DFT results

the reaction (CH3)3CNH2* → CH3C(CH2)(CH3)NH2* + H* on Ru(0001) precovered with 11.8 F per nm², 1.02 nm² cell | rev-vdW-DF2 (remark: this method missed its lab check on clean surfaces' barriers; the barrier may be too high, as the path starts above the reactants' lowest state) | reaction barrier measured from the adsorbed reactant: 1.34 eV | TS energy shift, covered minus clean surface, gas-referenced: 0.29 eV
the reaction MoF6* → MoF5* + F* on Si-terminated tetragonal MoSi2(112) precovered with 19.4 Mo per nm², 1.24 nm² cell | RPBE//rev-vdW-DF2 (remark: an adsorbed state may be short-lived; further bonds break past the saddle) | reaction barrier measured from the adsorbed reactant: 0.01 eV
RuF5(a) → RuF4(a) + F(a) on Al-terminated RuAl(100) predosed to a coverage of 22.3 Ru atoms/nm², supercell area of 1.07 nm² | optB88-vdW//rev-vdW-DF2 (remark: the same calculation in rev-vdW-DF2 missed its lab check on clean surfaces' barriers; the layer rearranges into a lower form than its reference; an adsorbed state may be short-lived; it may split as it lands; the layer has a lower arrangement that the search missed; counts from the reactant's rearranged layer; the layer is metastable; further bonds break past the saddle) | reaction barrier measured from the adsorbed reactant: 0.83 eV
decomposition of Ni(CO)4* to Ni(CO)3* + CO* on Si-terminated NiSi2(111) with an overlayer of 15.6 Si atoms nm⁻², supercell area of 1.15 nm² | r²SCAN+rVV10//rev-vdW-DF2 (remark: the same calculation in rev-vdW-DF2 missed its lab check on clean surfaces' barriers) | reaction barrier measured from the adsorbed reactant: 0.66 eV | Ea of the reverse step, with the products adsorbed apart as the reference: 0.56 eV | ETS relative to the gas-phase reactant: 0.31 eV
cyclo[CCCH2CHCHCHCHCH]* → cyclo[CCCH2CHCCHCHCH]* + H* on Rh(100) | r²SCAN+rVV10//rev-vdW-DF2 (remark: the same calculation in rev-vdW-DF2 missed its lab check) | reaction barrier measured from the adsorbed reactant: 0.50 eV
CHCHCCH(a) → C2H2(a) + CHC(a) at the Al-terminated NiAl(100) surface | r²SCAN+rVV10//rev-vdW-DF2 (remark: the same calculation in rev-vdW-DF2 missed its lab check) | reaction barrier measured from the adsorbed reactant: 1.63 eV
the reaction Ni(dmap)2* → Ni(dmap)* + dmap* on Ni/Si-terminated NiSi(111) precovered with 13.0 Si per nm², 1.54 nm² cell, dmap: 1-dimethylamino-2-propoxide | rev-vdW-DF2 (remark: this method missed its lab check on clean surfaces' barriers; the search may have missed a lower arrangement of the layer) | reaction barrier measured from the adsorbed reactant: 0.11 eV | ETS relative to the gas-phase reactant: -1.64 eV
SiHCl3* → SiHCl2* + Cl* on the Si-terminated Mo3Si(110) surface with 3.0 CO/nm² preadsorbed, supercell area of 1.35 nm² | r²SCAN+rVV10//rev-vdW-DF2 (remark: the same calculation in rev-vdW-DF2 missed its lab check on clean surfaces' barriers; DFT didn't follow the whole path) | reaction barrier measured from the adsorbed reactant: 0.12 eV | Ea of the reverse step, with the products adsorbed apart as the reference: 1.00 eV
HI_ads → H_ads + I_ads on I-precovered Mo(321), with 6.3 × 10^14 I atoms/cm² already on the surface, supercell area of 1.11 nm² | rev-vdW-DF2 (remark: this method missed its lab check on clean surfaces' barriers; an adsorbed state may be short-lived) | reaction barrier measured from the adsorbed reactant: 0.07 eV
reaction TiCpCl* → Ti(Cp)* + Cl* on Si/Ti-terminated C54-TiSi2(131) (axes a < b < c) | rev-vdW-DF2 (remark: this method missed its lab check) | reaction barrier measured from the adsorbed reactant: 1.14 eV
reaction SiH3CH3* → SiH2CH3* + H* on Si-terminated MnP-type RhSi(011) (axes b < a < c) precovered with 8.8 CH3 per nm², supercell area of 1.58 nm² | optB88-vdW//rev-vdW-DF2 (remark: the same calculation in rev-vdW-DF2 missed its lab check on clean surfaces' barriers; the layer rearranges into a lower form than its reference; the layer has a lower arrangement that the search missed; the barrier may be too high, as the path starts above the reactants' lowest state; counts from the reactant's rearranged layer; the top may be too high, as its layer is in a higher form than the reactant's; the search may have missed a lower arrangement of the layer) | reaction barrier measured from the adsorbed reactant: 1.36 eV
splitting of chemisorbed CH2CHNCH2 into adsorbed CH2NCHCH and a hydrogen adatom on Al-terminated Ni2Al3(10-11) | rev-vdW-DF2 (remark: this method missed its lab check) | reaction barrier measured from the adsorbed reactant: 1.30 eV | ETS relative to the gas-phase reactant: -1.94 eV
IrF6* → IrF5* + F* on Ir(211) already carrying 3.7 × 10¹⁴ B adatoms/cm², supercell area of 1.09 nm² | r²SCAN+rVV10//rev-vdW-DF2 (remark: the same calculation in rev-vdW-DF2 missed its lab check on clean surfaces' barriers; further bonds break past the saddle) | reaction barrier measured from the adsorbed reactant: 0.16 eV | ETS relative to the gas-phase reactant: -4.45 eV
surface reaction Hf(NH2)F_ads → Hf(NH2)_ads + F_ads on HfN(100), Hf/N termination | optB88-vdW//rev-vdW-DF2 (remark: the same calculation in rev-vdW-DF2 missed its lab check) | reaction barrier measured from the adsorbed reactant: 1.62 eV
the reaction SiCl2F2* → SiClF2* + Cl* on Si-terminated ZrSi2(021) (axes c < a < b) | optB88-vdW//rev-vdW-DF2 (remark: the same calculation in rev-vdW-DF2 missed its lab check; DFT didn't follow the whole path) | reaction barrier measured from the adsorbed reactant: 0.33 eV | ETS relative to the gas-phase reactant: -0.07 eV
the reaction NH3* → NH2* + H* on Si-terminated TaSi2(10-12) precovered with 7.9 N per nm², 1.53 nm² cell | RPBE//rev-vdW-DF2 (remark: the surface itself rearranges; the barrier may be too high, as the path starts above the reactants' lowest state; the layer rearranges into a higher form than its reference, and a lower one may exist; the search may have missed a lower arrangement of the layer; may include a further rebuilding of the surface) | reaction barrier measured from the adsorbed reactant: 1.37 eV | Ea of the reverse step, with the products adsorbed apart as the reference: 2.19 eV